First-principles data

Q: What does transition-state theory on RPBE with r2SCAN+rVV10's prefactor give for a single Pt adatom at a close-packed step of W(110) (remark: the same calculation in r2SCAN+rVV10 missed its lab check on barriers)?
A: The rate per path of hopping along the step's foot (25 °C) is 370000 s⁻¹, the rate per path of hopping along the step's foot (100 °C) is 8.1e+06 s⁻¹, the rate per path of hopping along the step's foot (250 °C) is 2.7e+08 s⁻¹ and the rate per path of hopping along the step's foot (400 °C) is 1.9e+09 s⁻¹.

Q: What does HSEsol give for Be on B's site next to a vacancy of B in cubic BAs (F-43m) (in its lowest form at each charge) (remark: the spin is unsure; not checked against measurements)?
A: The lowest principal value of the elastic dipole (positive if it expands the crystal) (charge -1, Fermi level at the valence band top) is -12.7 eV, the middle principal value of the elastic dipole (positive if it expands the crystal) (charge -1, Fermi level at the valence band top) is 3.3 eV and the highest principal value of the elastic dipole (positive if it expands the crystal) (charge -1, Fermi level at the valence band top) is 13.6 eV.